HSE06 with spin-orbit coupling run on Cd3Se2S (No. 156) finished: HSE06 k-linear spin-splitting coefficient at the CBM = 0.00 eV Å, relative weight of the Rashba component in the HSE06 conduction-band-edge spin texture = 0.00 %, valley splitting at the valence band maximum (HSE06) = 0.000 meV, difference between the minimum direct gap and the fundamental gap (HSE06+SOC) = 0.00 eV